Simulation summary

r2SCAN predicts that BiNiY (P6$_{3}$/mmc, hexagonal) has a volumetric mass density of 8.879 g/cm³, a nearest-neighbor distance averaged over all atoms of 2.776 Å, an a-axis length of 4.419 Å, a c-axis length of 7.888 Å and a Bi-site bond length averaged over the 3 nearest neighbours of 2.551 Å.

r2SCAN predicts that PtTa$_{4}$ (R-3m, rhombohedral) has a volumetric mass density of 17.61 g/cm³, a nearest-neighbor distance averaged over all atoms of 2.784 Å, an a-axis length of 4.622 Å, a c-axis length of 14.05 Å and a Ta-site bond length averaged over the 14 nearest neighbours of 3.010 Å.

r2SCAN gives Ti2InAl3 (Cmmm) a volumetric mass density of 4.782 g/cm³, a nearest-neighbor distance averaged over all atoms of 2.763 Å, an a-axis length of 3.950 Å, a unit-cell parameter b of 12.36 Å, a c-axis length of 4.146 Å and an In-site bond length averaged over the 12 nearest neighbours of 2.896 Å.

r2SCAN gives MgV2S6 (C2/m) a volumetric mass density of 2.549 g/cm³, a nearest-neighbor distance averaged over all atoms of 2.193 Å, an a-axis length of 11.80 Å, a unit-cell parameter b of 4.194 Å, a c-axis length of 8.520 Å and a conventional unit cell angle β of 100.2 deg.